Within r2SCAN+rVV10 shifted to the HSE06 gap, tetragonal RbHgF (#129) is found to have a calculated absorption onset relative to the band gap of 0.42 eV, a direct absorption onset at α = 10 μm⁻¹ of 1.95 eV and an ideal solar cell efficiency for a 0.5 μm thick absorber with direct absorption only of 17.7 %.

Within r2SCAN shifted to the HSE06 gap, monoclinic Cu2HfSeS2 (#12) is found to have a calculated absorption onset relative to the band gap of 0.44 eV, a direct absorption onset at α = 10 μm⁻¹ of 2.45 eV, an absorption coefficient at 589 nm from direct transitions of 3.6 per μm and an ideal solar cell efficiency for a 0.5 μm thick absorber with direct absorption only of 20.4 %.

Within r2SCAN+rVV10 shifted to the HSE06 gap, monoclinic Ag2Sc2NpSe6 (#12) is found to have a calculated absorption onset relative to the band gap of 0.20 eV, a direct absorption onset at α = 10 μm⁻¹ of 2.49 eV, an absorption coefficient at 589 nm from direct transitions of 2.3 per μm and an ideal solar cell efficiency for a 0.5 μm thick absorber with direct absorption only of 22.3 %.

orthorhombic Pb2CuPaS5 (#36) was studied in r2SCAN shifted to the HSE06 gap with spin–orbit coupling, where its calculated absorption onset relative to the band gap equals 0.41 eV, its direct absorption onset at α = 10 μm⁻¹ equals 2.52 eV, its absorption coefficient at 589 nm from direct transitions equals 2.1 per μm and its ideal solar cell efficiency for a 0.5 μm thick absorber with direct absorption only equals 18.2 %.

monoclinic Tl3CrNp2S6 (#12) was studied in r2SCAN shifted to the HSE06 gap, where its calculated absorption onset relative to the band gap equals 0.13 eV, its direct absorption onset at α = 10 μm⁻¹ equals 1.08 eV, its absorption coefficient at 589 nm from direct transitions equals 9.9 per μm and its ideal solar cell efficiency for a 0.5 μm thick absorber with direct absorption only equals 26.2 %.

Within r2SCAN shifted to the HSE06 gap, orthorhombic Nb2Ni3S8 (#55) is found to have a calculated absorption onset relative to the band gap of 0.23 eV, a direct absorption onset at α = 10 μm⁻¹ of 1.26 eV, an absorption coefficient at 589 nm from direct transitions of 29 per μm and an ideal solar cell efficiency for a 0.5 μm thick absorber with direct absorption only of 22.6 %.

Within r2SCAN+rVV10 shifted to the HSE06 gap, orthorhombic RhOF (#59) is found to have a calculated absorption onset relative to the band gap of 0.00 eV, a direct absorption onset at α = 10 μm⁻¹ of 2.13 eV, an absorption coefficient at 589 nm from direct transitions of 0.00 per μm and an ideal solar cell efficiency for a 0.5 μm thick absorber with direct absorption only of 20.5 %.

trigonal ZnIrF6 (#163) was studied in r2SCAN shifted to the HSE06 gap, where its calculated absorption onset relative to the band gap equals 1.07 eV, its direct absorption onset at α = 10 μm⁻¹ equals 3.26 eV, its absorption coefficient at 589 nm from direct transitions equals 0.00 per μm and its ideal solar cell efficiency for a 0.5 μm thick absorber with direct absorption only equals 3.3 %.